Calculated properties

WFe₅ [P4/mmm]
functional: DFT-r2SCAN
W 5d orbital occupancy per atom: 5.1
tungsten 5d band centre (filled states only, Fermi level at zero): -2.97 eV
Fe 3d orbital occupancy per atom: 6.8
iron 3d band centre (filled states only, Fermi level at zero): -2.37 eV

Rb₂AgMoBr₆ [R-3m]
functional: r2SCAN+U+rVV10
Br 4p orbital occupancy per atom: 5.5
normalized first moment of the occupied Br 4p projected density of states about the VBM: -2.09 eV

NbSeSCl₂ [P-1]
functional: r2SCAN+rVV10
Nb 4d orbital occupancy per atom: 3.9
Se 4p orbital occupancy per atom: 4.0
normalized first moment of the occupied Se 4p projected density of states about the VBM: -3.56 eV
S 3p orbital occupancy per atom: 4.1
normalized first moment of the occupied S 3p projected density of states about the VBM: -3.95 eV
Cl 3p orbital occupancy per atom: 5.4

Th₂Fe₁₇ [R-3m]
functional: DFT-r2SCAN
Th 6d orbital occupancy per atom: 3.3
thorium 6d band centre (filled states only, Fermi level at zero): -2.63 eV
Th 5f orbital occupancy per atom: 0.6
thorium 5f band centre (filled states only, Fermi level at zero): -1.55 eV
Fe 3d orbital occupancy per atom: 6.7
iron 3d band centre (filled states only, Fermi level at zero): -2.54 eV

SrNF [C2/m]
functional: DFT-r2SCAN
N 2p orbital occupancy per atom: 3.8
normalized first moment of the occupied N 2p projected density of states about the VBM: -5.19 eV
F 2p orbital occupancy per atom: 5.8
normalized first moment of the occupied F 2p projected density of states about the VBM: -6.19 eV

RbCdAuSe2 [Cmme]
functional: r2SCAN+rVV10
Rb 4p orbital occupancy per atom: 6.0
normalized first moment of the occupied Rb 4p projected density of states about the VBM: -11.09 eV
Cd 4d orbital occupancy per atom: 10
normalized first moment of the occupied Cd 4d projected density of states about the VBM: -8.23 eV
Au 5d orbital occupancy per atom: 9.6
normalized first moment of the occupied Au 5d projected density of states about the VBM: -3.08 eV

Ni₅Ti(PO₄)₆ [R3]
functional: r2SCAN+U
O 2p orbital occupancy per atom: 5.0
oxygen 2p band centre (filled states only, Fermi level at zero): -3.26 eV

K-dawsonite (KAl(CO₃)(OH)₂)
functional: DFT-r2SCAN
K 3p orbital occupancy per atom: 6.0
normalized first moment of the occupied K 3p projected density of states about the VBM: -11.17 eV
Al 3p orbital occupancy per atom: 0.7
normalized first moment of the occupied Al 3p projected density of states about the VBM: -4.88 eV
H 1s orbital occupancy per atom: 0.3
normalized first moment of the occupied H 1s projected density of states about the VBM: -6.11 eV

Pd₇Cu₄In [P-1]
functional: DFT-r2SCAN
Pd 4d orbital occupancy per atom: 9.4
palladium 4d band centre (filled states only, Fermi level at zero): -2.65 eV
Cu 3d orbital occupancy per atom: 9.8
copper 3d band centre (filled states only, Fermi level at zero): -2.21 eV
In 5s orbital occupancy per atom: 1.1
indium 5s band centre (filled states only, Fermi level at zero): -6.64 eV

Mn₃Ni [P4/mmm]
functional: DFT-r2SCAN
Mn 3d orbital occupancy per atom: 5.6
manganese 3d band centre (filled states only, Fermi level at zero): -3.42 eV
Ni 3d orbital occupancy per atom: 8.8
nickel 3d band centre (filled states only, Fermi level at zero): -2.71 eV

BaCa2Rh [Cmcm]
functional: DFT-r2SCAN
Ba 5p orbital occupancy per atom: 6.0
barium 5p band centre (filled states only, Fermi level at zero): -13.95 eV
Rh 4d orbital occupancy per atom: 9.1
rhodium 4d band centre (filled states only, Fermi level at zero): -1.77 eV

Ca₆AuIn₃ [P2₁/m]
functional: DFT-r2SCAN
Au 5d orbital occupancy per atom: 9.8
gold 5d band centre (filled states only, Fermi level at zero): -4.67 eV
In 5s orbital occupancy per atom: 1.5
indium 5s band centre (filled states only, Fermi level at zero): -5.27 eV
In 5p orbital occupancy per atom: 3.2
indium 5p band centre (filled states only, Fermi level at zero): -1.43 eV

Y₅Sb₂Te₂ [Cmce]
functional: r2SCAN+rVV10
Te 5s orbital occupancy per atom: 1.6
tellurium 5s band centre (filled states only, Fermi level at zero): -12.68 eV
Te 5p orbital occupancy per atom: 4.4
tellurium 5p band centre (filled states only, Fermi level at zero): -4.41 eV

CaIrBi₂ [P4/nmm]
functional: r2SCAN+rVV10
Ir 5d orbital occupancy per atom: 8.2
iridium 5d band centre (filled states only, Fermi level at zero): -2.83 eV
Bi 6s orbital occupancy per atom: 1.8
bismuth 6s band centre (filled states only, Fermi level at zero): -11.29 eV
Bi 6p orbital occupancy per atom: 3.6
bismuth 6p band centre (filled states only, Fermi level at zero): -3.20 eV

Fr₂TlSbBr₆ [Fm-3m]
functional: r2SCAN+rVV10
Tl 6s orbital occupancy per atom: 1.9
normalized first moment of the occupied Tl 6s projected density of states about the VBM: -4.96 eV
Tl 6p orbital occupancy per atom: 1.0
Sb 5s orbital occupancy per atom: 1.9
normalized first moment of the occupied Sb 5s projected density of states about the VBM: -8.84 eV
Sb 5p orbital occupancy per atom: 2.2

ZrCuGeAs [P4/nmm]
functional: DFT-r2SCAN
Zr 4d orbital occupancy per atom: 3.2
zirconium 4d band centre (filled states only, Fermi level at zero): -3.07 eV
Cu 3d orbital occupancy per atom: 9.7
copper 3d band centre (filled states only, Fermi level at zero): -3.75 eV
Ge 4s orbital occupancy per atom: 1.3
germanium 4s band centre (filled states only, Fermi level at zero): -9.01 eV

Hf₂Ru₅GaB₂ [P4/mbm]
functional: DFT-r2SCAN
Ga 4p orbital occupancy per atom: 2.2
gallium 4p band centre (filled states only, Fermi level at zero): -3.25 eV
B 2p orbital occupancy per atom: 2.4
boron 2p band centre (filled states only, Fermi level at zero): -4.09 eV

Sr₅Rh₂ [C2/c]
functional: DFT-r2SCAN
Rh 4d orbital occupancy per atom: 9.1
rhodium 4d band centre (filled states only, Fermi level at zero): -1.40 eV

defect stannite ZnGa₂Se₄
functional: DFT-r2SCAN
Zn 3d orbital occupancy per atom: 10
normalized first moment of the occupied Zn 3d projected density of states about the VBM: -6.47 eV
Ga 4s orbital occupancy per atom: 1.0
normalized first moment of the occupied Ga 4s projected density of states about the VBM: -7.12 eV
Ga 4p orbital occupancy per atom: 1.7
Se 4p orbital occupancy per atom: 4.6

Mn3Ge [Pm-3n]
functional: DFT-r2SCAN
Mn 3d orbital occupancy per atom: 5.7
manganese 3d band centre (filled states only, Fermi level at zero): -2.85 eV
Ge 4s orbital occupancy per atom: 1.5
germanium 4s band centre (filled states only, Fermi level at zero): -9.67 eV
Ge 4p orbital occupancy per atom: 3.6
germanium 4p band centre (filled states only, Fermi level at zero): -3.95 eV

IrPtZn₄Si₂ [P-6m2]
functional: DFT-r2SCAN
Ir 5d orbital occupancy per atom: 8.4
iridium 5d band centre (filled states only, Fermi level at zero): -4.02 eV
Pt 5d orbital occupancy per atom: 9.1
platinum 5d band centre (filled states only, Fermi level at zero): -5.24 eV
Zn 3d orbital occupancy per atom: 10
zinc 3d band centre (filled states only, Fermi level at zero): -8.10 eV

ZrTi2Ni2Pd2As4 [Pm]
functional: DFT-r2SCAN
Pd 4d orbital occupancy per atom: 9.1
palladium 4d band centre (filled states only, Fermi level at zero): -4.13 eV
As 4s orbital occupancy per atom: 1.6
arsenic 4s band centre (filled states only, Fermi level at zero): -12.16 eV
As 4p orbital occupancy per atom: 3.8
arsenic 4p band centre (filled states only, Fermi level at zero): -4.27 eV

K3MgIn3Cl8 [R-3m]
functional: r2SCAN+rVV10
K 3p orbital occupancy per atom: 6.0
normalized first moment of the occupied K 3p projected density of states about the VBM: -12.52 eV
In 5s orbital occupancy per atom: 1.9
normalized first moment of the occupied In 5s projected density of states about the VBM: -1.96 eV
In 5p orbital occupancy per atom: 0.7
Cl 3p orbital occupancy per atom: 5.7

Zr8Co2RhCu [C222]
functional: DFT-r2SCAN
Zr 4d orbital occupancy per atom: 3.1
zirconium 4d band centre (filled states only, Fermi level at zero): -1.61 eV
Co 3d orbital occupancy per atom: 7.9
cobalt 3d band centre (filled states only, Fermi level at zero): -2.00 eV
Rh 4d orbital occupancy per atom: 8.3
rhodium 4d band centre (filled states only, Fermi level at zero): -3.28 eV